{"compound": "Ti3TaSi8", "space_group": "#38", "system": "Sb-on-Si substitution (next to 4 Si, 1 Ta and 3 Ti), 4.17% Sb-doped", "method": "DFT (PBE)", "lattice constant a [Å]": 7.237, "unit cell dimension b [Å]": 3.577, "c lattice constant [Å]": 13.75, "average bond length at the dopant site (8 nearest neighbors) [Å]": 2.714, "relative change in volume per atom [%]": 2.313}
{"compound": "Ga2CS", "space_group": "#160", "method": "PET-OMAD-S (machine-learned potential)", "remark": "without LO-TO splitting", "highest Γ-point phonon frequency [cm-1]": 621}
{"compound": "CsCaBrCl2", "space_group": "#123", "method": "HSE06 hybrid DFT", "remark": "doubtful: it includes the strain energy of another functional's geometry", "formation energy referenced to the Pm-3m phases of CsCaBr3 and CsCaCl3 [meV/atom]": 2.499}
{"compound": "Mn8Ru4Si3Ge", "space_group": "#215", "method": "rev-vdW-DF2", "remark": "doubtful: it includes the strain energy of another functional's geometry", "formation energy referenced to the F-43m phases of Mn2RuSi and Mn2RuGe [meV/atom]": 2.033}
{"compound": "FeB-type ZrSi(1 0 0) surface", "system": "10.4 Å thick film", "method": "DFT (PBEsol)", "work function [eV]": 2.73}
{"compound": "As4P", "space_group": "#8", "system": "Sb-on-As substitution (site 3 of 8), 1/24 substitution", "method": "PBEsol+D3(BJ)", "remark": "doubtful: it includes the strain energy of another functional's geometry", "substitutional energy [eV]": 0.25}
{"compound": "PbGeS3", "system": "2D sheet", "method": "PBE+D3(BJ)", "electron affinity [eV]": 3.48}
{"compound": "Hf2PbSi3N8", "space_group": "#5", "method": "DFT (PBEsol)", "V/N [Å^3/atom]": 11.8}